DFT results

At the r2SCAN+rVV10 level, a shorted capacitor of wurtzite Al0.67Sc0.33N (0001) between Mo(110) electrodes (8 cation planes thick, ordered alloy with zigzag chains of the rarer cation, bcc Mo strained to fit the film, abrupt single-domain model, with 1/3 N removed and 1/3 O added for each outermost cation at its top interface, polarized away from the top interface, at the interface that the polarization points away from) (remark: not checked against measurements) shows an areal density of contacts from the film's N to the electrode's Mo of 12.1 per nm², a shortest length of contacts from the film's N to the electrode's Mo of 2.13 Å, a mean length of contacts from the film's N to the electrode's Mo of 2.32 Å, an areal density of contacts from the film's O to the electrode's Mo of 1.2 per nm², a shortest length of contacts from the film's O to the electrode's Mo of 2.27 Å and a mean length of contacts from the film's O to the electrode's Mo of 2.27 Å.